tetragonal Fe<sub>2</sub>ScO<sub>4</sub> (I4<sub>1</sub>/a, no. 88) by PBE+U -> formation energy -2.22 eV/atom
orthorhombic ordered InTe<sub>0.5</sub>S<sub>0.5</sub> (Ima2, no. 46) by PET-MAD-S 1.6 (machine-learned potential) -> formation energy -0.47 eV/atom
trigonal GeSnS<sub>3</sub>Se (P3m1, no. 156) by LDA -> formation energy -0.34 eV/atom
trigonal ordered WSe<sub>1.5</sub>Te<sub>0.5</sub> (P-3m1, no. 164), P-3m1 chemical order, 6% hetero-pairs by PET-OMAD-S+D3(BJ) (machine-learned potential) -> formation energy -0.42 eV/atom
cubic Co<sub>2</sub>CuTe<sub>4</sub> (Fd-3m, no. 227) by r²SCAN (remark: doubtful: it includes the strain energy of another functional's geometry) -> formation energy -0.19 eV/atom
monoclinic W<sub>3</sub>Ti<sub>2</sub> (C2/m, no. 12) by AM05 -> formation energy -0.05 eV/atom
orthorhombic HfGeO<sub>4</sub> (Cmmm, no. 65) by SCAN -> formation energy -2.81 eV/atom
rhombohedral Al<sub>2</sub>In<sub>3</sub>NP<sub>4</sub> (R3m, no. 160) by PET-OMat-S (machine-learned potential) -> formation energy -0.25 eV/atom
monoclinic O6SSeSr2 (Pm) by PBEsol -> formation energy -2.15 eV/atom
monoclinic Al<sub>3</sub>Ga<sub>2</sub>InAs<sub>6</sub> (Pm, no. 6) by revTPSS (remark: doubtful: it includes the strain energy of another functional's geometry) -> formation energy -0.35 eV/atom
MoReS2Se2 (P3m1) by PBE+D3(BJ) -> formation energy -0.55 eV/atom
trigonal Pb<sub>2</sub>Si<sub>3</sub>C<sub>3</sub>Sn<sub>2</sub> (P3m1, no. 156) by r2SCAN+rVV10 (remark: doubtful: it includes the strain energy of another functional's geometry) -> formation energy 0.36 eV/atom